With LAK ΔSCF on r2SCAN geometries, we obtain for the metal atom (of those within 4 Å) whose 1s level changes most at interstitial H (charge +1) in amorphous InGaZnO4 (remark: not checked against measurements; a learned potential made the glass; without the cell's charged background, about 0.2 eV higher per unit of positive charge; some sites include a lasting rearrangement of the glass) a lowest In 3d binding energy shift among 11 In sites with respect to the In average in the defect-free film of -0.22 eV, an In 3d BE shift vs. the defect-free film's In mean (highest of 11 sites occupied by In) of 0.63 eV, a mean shift in In 3d core-electron binding energy (ΔCEBE) across the 7 sites whose first coordination shell is 5 O, measured from the In average in the defect-free film of 0.31 eV and a mean shift in In 3d core-electron binding energy (ΔCEBE) across the 4 sites whose first coordination shell is 6 O, measured from the In average in the defect-free film of 0.03 eV.

With LDA, we obtain for the P21/c monoclinic phase of Hf0.5Zr0.5O2 with N dopants at 3.12% of anion sites and charge-neutralizing O vacancies at 1.56% of sites (cell and ions relaxed to zero stress, single Hf16Zr16O61N2 SQS cell) (remark: not checked against measurements) a pseudocubic short-axis length of 5.079 Å, a pseudocubic lattice parameter b_pc, with a_pc ≤ b_pc ≤ c_pc of 5.155 Å and a largest pseudocubic lattice parameter of 5.240 Å.

With ωB97M-V/SMD//B3LYP-D4 with no outer waters, we obtain for [NiBr(H2O)5]+ in water (triplet state, octahedral geometry) a WBO(Ni–Br) of 0.29, a WBI_min(Ni–OH2) of 0.14 and a largest Ni–water Wiberg bond order of 0.16.

Calculations on an MFM capacitor at V = 0 (film: Pca21 Hf0.5Zr0.5O2 (111), both electrodes: WN (0001) with N termination) (6 cation planes thick, ordered alloy, NiAs-type WN strained to fit the film, abrupt single-domain model, polarization counted from cubic fluorite, planes counted from the interface that the polarization points away from) with r2SCAN+rVV10 (remark: not checked against measurements; an electrode reconstructed) yield an average Bader charge of the cations in cation plane 1 of 2.66 e, an average Bader charge of the cations in cation plane 2 of 2.67 e, an average Bader charge of the cations in cation plane 3 of 2.67 e, an average Bader charge of the cations in cation plane 4 of 2.67 e, an average Bader charge of the cations in cation plane 5 of 2.67 e and an average Bader charge of the cations in cation plane 6 of 2.64 e.

Calculations on RuO4* → RuO3* + O* on the Al-terminated RuAl(100) surface with rev-vdW-DF2 (remark: the barrier may be too low, as DFT didn't follow the whole path) yield a r(Ru···O) of the scissile bond in the transition structure of 3.14 Å, a ν‡ (magnitude of the imaginary frequency, fixed slab) of 57 cm-1 and a ΔE_ZPE‡ for the forward reaction of -0.04 eV.

Calculations on the reaction HfCp(NMe2)3 → Hf(C5H5)(NMe2)2* + NMe2* (HfCp(NMe2)3 = (cyclopentadienyl)tris(dimethylamido)hafnium) at a full inhibitor layer of HCOOH (bound by HCOOH → CHO2* + ½ H2; 7.6 per nm²), less one molecule per cell, on bare ruthenium(0001) (1.57 nm² periodic slab, gas held at 10 Pa) with transition-state theory on optB88-vdW//r2SCAN+rVV10 (remark: not checked against measurements; an unconfirmed saddle; the inhibitors move aside, over an unknown barrier; with estimated vibrations) yield a log10 of the rate constant from the adsorbed state in s⁻¹ at 250 °C of -11.0.

With r2SCAN ΔSCF on r2SCAN+rVV10 geometries, we obtain for a C atom (bonded to H and 2 C; one of 3 alike) of gaseous tris(acetylacetonato)iridium (Ir(acac)3) (isolated, in vacuum) (remark: its lab check passed, but lacked some of these elements) a C 1s core ionization energy (vacuum-level reference, calibrated using one measured peak) of 289.22 eV, a C 1s chemical shift referenced to the carbon atom bonded to 4 H in the free CH4 molecule of -1.62 eV, a C 1s CLS in the initial-state approximation, relative to C bonded to 4 H in an isolated CH4 molecule of 0.11 eV and a C 1s core-level shift minus its initial-state part, relative to C bonded to 4 H in gas-phase CH4 of -1.73 eV.

With r2SCAN+rVV10//rev-vdW-DF2, we obtain for the SiCl2CH2CHCH2* → SiClCH2CHCH2* + Cl* step on the Si-terminated RhSi(011) slab (MnP prototype, axes b < a < c) (remark: the same calculation in rev-vdW-DF2 missed its lab check; no saddle, as the path falls straight to the products) a proposed-path barrier height above the adsorbed initial state of 0.07 eV.

Calculations on an In atom (bonded to 5 O at 2.05 to 2.47 Å) in amorphous 3:1:1 indium-gallium-zinc oxide (pristine, quenched model 1) with HSE06 on r2SCAN geometries (remark: such values missed their lab check, which had only other elements; a learned potential made the glass; the sign means little, as η is near 1) yield a ¹¹⁵In quadrupolar coupling constant C_Q of 215 MHz.

Calculations on the gas-phase dissociative electron attachment e⁻ + IrHF2 → IrHF⁻ + F with B2GP-PLYP-D3(BJ)//ωB97X-D3(BJ) (remark: not checked against measurements) yield a thermochemical onset at 0 K of 2.10 eV.

Calculations on the Zr–N hydrolysis step in wet etching of surface-oxidized zirconium nitride by pure water (Zr(OH)3-NH2 cluster) (hydrolytic cleavage in neat water with 3 additional explicit waters) with ωB97M-V/SMD//B3LYP-D4 (remark: this method missed its lab check; includes the metal's uptake of water; the metal may hold too few waters) yield a G(reactant complex) − G(separated reactants) at 25 °C of -105.0 kJ/mol, a ΔG‡ (Zr–N cleavage, 25 °C, vs. separated reactants) of -58.1 kJ/mol and a ΔG_PC relative to isolated reactants (T = 25 °C) of -79.0 kJ/mol.

Calculations on gaseous Mo(CO)⁻ (quartet, anion of: carbonylmolybdenum) with ωB97X-D3(BJ) (remark: a ground state's spin is unsure) yield a Hirshfeld partial charge on molybdenum of -0.54 e, a Hirshfeld charge of the carbonyl ligand of -0.46 e, a spin population (Hirshfeld) of the molybdenum atom of 2.96 and a Hirshfeld spin population of the CO ligand of 0.04.

Calculations on atomic F adsorbed on α-cristobalite SiO2(101) with 4.9 Cl per nm² (coverage 0.61 per nm², reacted: on 1 Si, Cl came loose from the slab, and in the surface 1 Si-Cl bond opened) with r2SCAN+rVV10 (remark: not checked against measurements; other products may be lower) yield a reaction energy for chemisorption from the gas, with reaction at the surface (negative = exothermic) of -2.34 eV.

With ωB97M-V//ωB97X-D3(BJ), we obtain for the gas-phase dissociation BMeI2⁺ (rearranged) → BI2 + CH3⁺ (remark: not checked against measurements) a ΔE_diss(0 K) of 5.13 eV.

Calculations on P21/c Hf0.5Zr0.5O2 with 6.25% of the cations replaced by Ti (polar-phase (111) in-plane lattice, ε_∥ = -2%, this phase in its lowest-energy epitaxial orientation, single quasirandom Hf15Zr15Ti2O64 supercell) with LDA (remark: not checked against measurements; the monoclinic phase is strongly distorted) yield a mean static relative permittivity at constant strain of 23.7, a clamped static ε_⊥, with the long axis at approx. 55° and the twofold axis at approx. 55° to the film normal and the normal within its acute angle of 22.1, an orientationally averaged ε_∞ of 5.25, a minimum principal value of the static relative permittivity tensor at fixed strain of 16.7, an intermediate principal value of the clamped static dielectric tensor of 22.1 and a largest eigenvalue of the static dielectric tensor at fixed strain of 32.2.

With r²SCAN, we obtain for the fcc Cu(111) / 7.5 C atoms per nm² / fcc Cu(111) junction (listed from the bottom up, close-packed rows parallel, the two leads twinned) (remark: an idealized interface; a lower structure may exist) an average Bader charge per C atom in the interlayer of -0.49 e and a minimum C–Cu separation of 1.90 Å.